First-principles data

* substitutional Al on the Zr site with a paired O vacancy at the 180° domain boundary on the (010) plane in polar Pca2₁ ZrO2, Pbca-like wall with tetragonal mode reversed and polar layers in registry, q = +1, defect pair at (0, 0, 0) and (-0.25, -0.25, -0.25) in the nonpolar parent cell, 3-fold coordinated O site, one pair per 54 Å² of wall: r²SCAN+rVV10 (remark: not checked against measurements; the defect partly reverses its neighbours; the defect changes its form as the wall passes; uncorrected for its images' field, which can attract the wall) size of its energy difference between the two domains 0.408 eV
* head-to-tail 90° (011) domain wall in Pca2_1 HfO2 containing the Al_Hf–V_O defect complex, a twin that exchanges b and c, by the operation (a,c,b), charge +1, defect at (0.5, 0, 0.5) and (0.25, -0.25, 0.75) of the non-polar parent's cell, 3-fold O site, one defect per 74 Å² of wall: PBEsol on r²SCAN+rVV10 geometries (remark: not checked against measurements; the periodic cell distorts the wall's potential step; uncorrected for its images' field, which can attract the wall) size of its energy difference between the two domains 0.894 eV